Computed values

formula, system, theory, remark, result
"indium gallium oxide (amorphous, 1 In per 5 Ga)", "O atom (bonded to 1 In and 2 Ga; 3.27 Å from the defect) at an O vacancy (charge +2; the missing O was bonded to 4 Ga; nearest metals Ga at 2.2 Å, Ga at 2.2 Å, Ga at 2.5 Å, Ga at 2.7 Å and Ga at 3.5 Å)", r2SCAN, "such values missed their lab check; a learned potential made the glass; the sign means little, as η is near 1", ¹⁷O quadrupolar coupling constant C_Q -3.94 MHz; quadrupolar asymmetry parameter η_Q 1
InGaZnO4 quenched into the amorphous state at 270 K ps⁻¹, "O atom (bonded to 2 In, 1 Ga and 1 Zn at 1.98 to 2.18 Å), defect-free, quenched sample 3", LAK on r²SCAN geometries, "such values missed their lab check; a learned potential made the glass; the sign means little, as η is near 1", ¹⁷O quadrupolar coupling constant C_Q 1.35 MHz
"amorphous multicomponent oxide with In, Ga and Zn cations in a mole ratio of 2:1:1", "O atom (bonded to 4 In at 2.15 to 2.27 Å), defect-free, quenched sample 3", r²SCAN with semicore states, "such values missed their lab check; a learned potential made the glass; the sign means little, as η is near 1", ¹⁷O quadrupolar coupling constant C_Q 1.73 MHz
"amorphous multicomponent oxide with In, Ga and Zn cations in a mole ratio of 1:3:2", "O atom (bonded to 1 In and 2 Ga at 1.81 to 2.18 Å), defect-free, quenched sample 4", LAK on r²SCAN geometries, such values missed their lab check; a learned potential made the glass, ¹⁷O quadrupolar coupling constant C_Q 5.07 MHz
amorphous Ga2O3, "O atom (bonded to 3 Ga; 2.91 Å from the defect) at interstitial H (charge -1; as H on metal; nearest metals Ga at 1.6 Å, Ga at 2.1 Å, Ga at 2.8 Å, Ga at 2.8 Å and Ga at 3.5 Å)", r2SCAN, such values missed their lab check; a learned potential made the glass; usually not the lowest form at this charge, ¹⁷O quadrupolar coupling constant C_Q 4.83 MHz; quadrupolar asymmetry parameter η_Q 0.77
"amorphous multicomponent oxide with In, Ga and Zn cations in a mole ratio of 4:1:1", "O atom (bonded to 3 In; 3.69 Å from the defect) at an O vacancy holding one H (charge -1; as H on metal; the missing O was bonded to 3 In and 1 Ga; nearest metals In at 1.6 Å, In at 1.7 Å, In at 2.5 Å, In at 3.3 Å and In at 3.4 Å)", r2SCAN, "such values missed their lab check; a learned potential made the glass; it may ionize in a larger cell; metals trap two of the electrons, and in HSE06 such forms are almost never as stable as charge +1", ¹⁷O quadrupolar coupling constant C_Q 5.77 MHz; quadrupolar asymmetry parameter η_Q 0.43
"amorphous multicomponent oxide with In, Ga and Zn cations in a mole ratio of 1:3:6", "O atom (bonded to 2 Ga and 1 Zn; 3.95 Å from the defect) at an O vacancy holding two H (charge +2; as one H on metal and a hydroxyl; the missing O was bonded to 1 Ga and 3 Zn; nearest metals Ga at 1.8 Å, Zn at 2.1 Å, Zn at 2.3 Å, Zn at 2.8 Å and Zn at 3.3 Å)", r2SCAN, such values missed their lab check; a learned potential made the glass; the structure isn't a minimum in HSE06, ¹⁷O quadrupolar coupling constant C_Q 5.00 MHz; quadrupolar asymmetry parameter η_Q 0.39
"indium zinc oxide (amorphous, 1 In per 1 Zn)", "O atom (bonded to 3 In and 1 Zn at 2.04 to 2.41 Å), defect-free, quenched sample 4", HSE06 on r²SCAN geometries, such values missed their lab check; a learned potential made the glass, ¹⁷O quadrupolar coupling constant C_Q -1.59 MHz